Calculations on a neutral P vacancy in rhombohedral NaGeP (R3m) (48-atom cell) with PBEsol (remark: doubtful) yield a total magnetization of the cell of 0.500 μB and a largest on-site spin moment of 0.036 μB.
With HSE06, we obtain for Ge substituting for Bi in tetragonal NaMnBi (P4/nmm) (1 in 8) (remark: doubtful) a total magnetization of the cell of 0.000 μB and a largest on-site spin moment of 4.287 μB.
Calculations on W substituting for Ti in β-Al$_{2}$TiO$_{5}$ (1 in 6) with LDA yield a total magnetization of the cell of 1.962 μB and a largest on-site spin moment of 1.170 μB.
Calculations on P substituting for S in tetragonal CdHgC$_{4}$N$_{4}$S$_{4}$ (I$\bar{4}$) (12.5% P) with r2SCAN yield a total magnetization of the cell of 1 μB and a largest on-site spin moment of 0.229 μB.
Calculations on a neutral As vacancy (site 1 of 2) in triclinic Co$_{2}$As$_{2}$O$_{7}$ (P1) (33-atom cell) with r2SCAN (remark: not the ground state) yield a total magnetization of the cell of 19 μB and a largest on-site spin moment of 2.948 μB.
With r²SCAN+D3(BJ)-ATM, we obtain for Ti substituting for I (site 2 of 4) in NaAuI4O12 (P1) (1 in 8) a total magnetization of the cell of 1 μB and a largest on-site spin moment of 0.265 μB.
With r2SCAN, we obtain for Sc substituting for Ti in tetragonal Ba$_{2}$ZrTiO$_{6}$ (P4mm) (1 in 4) a total magnetization of the cell of 0.999 μB and a largest on-site spin moment of 0.118 μB.
Calculations on Te substituting for S (site 2 of 3) in Cu2MnSiS4 (Pmn21) (1 in 16) with r2SCAN yield a total magnetization of the cell of 20 μB and a largest on-site spin moment of 4.340 μB.
With GAM, we obtain for Zn substituting for Pd (site 3 of 3) in trigonal Co$_{4}$Pd$_{3}$Ni$_{3}$ (P3m1) (11.1% Zn) (remark: doubtful: differences from other cells or methods may come from unequal k-meshes, smearings or other settings) a total magnetization of the cell of 30.14 μB.
With r²SCAN+D3(BJ), we obtain for a neutral native At interstitial in monoclinic AlSeAt (C2/m) (36-atom cell) a total magnetization of the cell of 1.002 μB and a largest on-site spin moment of 0.347 μB.
Calculations on Co substituting for Fe in Sr2FeAsO6 (I4/m) (1 in 4) with PBEsol (remark: not the ground state; doubtful: the moment doesn't fit the electron count, so bands are partly filled on this k-mesh) yield a total magnetization of the cell of 18.36 μB and a largest on-site spin moment of 3.764 μB.
Calculations on Cd substituting for Al in BaBi2Al2O7 (R32) (25% Cd) with r²SCAN+SOC yield a total magnetization of the cell of 0.995 μB, a largest on-site spin moment of 0.316 μB and a largest magnitude of the atomic orbital moment μ$_{L}$ of 0.002 μB.
Calculations on a neutral K vacancy in monoclinic KMnF$_{2}$Cl$_{2}$ (C2/m) (24-atom cell) with r²SCAN+rVV10 (remark: not the ground state) yield a total magnetization of the cell of 15 μB and a largest on-site spin moment of 3.252 μB.
Calculations on Sn substituting for B in rhombohedral Be$_{2}$BO$_{3}$F (R$\bar{3}$c) (1 in 6) with PBEsol yield a total magnetization of the cell of 1 μB.
With vdW-DF2, we obtain for Se substituting for Cl (next to 6 Cs) in orthorhombic Cs$_{3}$Ag$_{2}$Cl$_{3}$Br$_{2}$ (Fmmm) (1 in 9) a total magnetization of the cell of 0.945 μB.
With PBEsol, we obtain for Na substituting for Ba (20-fold site) in orthorhombic Ba$_{2}$SiO$_{4}$ (1 in 8) a total magnetization of the cell of 0.963 μB and a largest on-site spin moment of 0.158 μB.